DFT results

At the r²SCAN level, ordered Mg0.75Zn0.25O (Pm-3m) (at a pressure of 10 GPa) shows a directionally averaged lattice thermal conductivity κL at room temperature of 40.45 W m⁻¹ K⁻¹ and a direction-averaged lattice contribution to the thermal conductivity at room temperature with every element isotopically pure of 43.15 W m⁻¹ K⁻¹.
According to PET-OMAD-S+D3(BJ) (machine-learned potential), TeO3 (Pnna) has a directionally averaged lattice thermal conductivity κL at room temperature of 12.02 W m⁻¹ K⁻¹ and a direction-averaged lattice contribution to the thermal conductivity at room temperature with every element isotopically pure of 12.27 W m⁻¹ K⁻¹.